Computed values

Formula	Case	Functional	Remark	Result
lattice diffusion of F in Ru	-	RPBE	the same calculation in r2SCAN missed its lab check	ΔE_m, F interstitial 0.44 eV
F diffusion along the Rh(111)/N-terminated WC-type TaN(0001) coincidence interface	surface cell ratio 16:13, misorientation 13.9°, ε1 = 1.5% and ε2 = 1.5% in TaN	DFT (r2SCAN)	this method missed its lab check; an idealized interface; some host atoms leave their sites in the lowest form; the defect probably lies lower away from the interface	activation energy for migration of interstitial F along [-101] 0.89 eV; activation energy for migration of interstitial F along [1-21] 0.89 eV